* CoPt₃Al₄ (R3), pressure: 3 GPa: DFT-PBEsol (remark: without LO-TO splitting) highest zone-center phonon 383 cm⁻¹
* antiperovskite Co₃CuN: DFT-PBEsol (remark: without LO-TO splitting) highest zone-center phonon 625 cm⁻¹
* Mg3BN3 (P63/mmc): hybrid DFT (HSE06) (remark: without LO-TO splitting) highest zone-center phonon 1874 cm⁻¹
* BaPdP (P63/mmc): DFT-PBEsol (remark: without LO-TO splitting) highest zone-center phonon 283 cm⁻¹
* CdIn2S4 (P-42m): DFT (r2SCAN) (remark: without LO-TO splitting) highest zone-center phonon 323 cm⁻¹; vs experiment: CdIn2S4 (spinel, Fd-3m): highest zone-centre phonon 366 cm⁻¹ (single crystal, Raman, A1g mode)
* Ga₃Al₃P₂Sb₄ (P3m1): DFT-PBEsol (remark: without LO-TO splitting) highest zone-center phonon 412 cm⁻¹
* rock-salt thallium iodide, fixed TlAt cell: hybrid DFT (HSE06) (remark: without LO-TO splitting) highest zone-center phonon 36 cm⁻¹; vs experiment: unstrained TlI (CsCl type, Pm-3m): zone-centre TO phonon 52 cm⁻¹
* Co₂Ga₃ (P3̄m1): SevenNet-l3i5 (machine-learned potential) (remark: without LO-TO splitting) highest zone-center phonon 270 cm⁻¹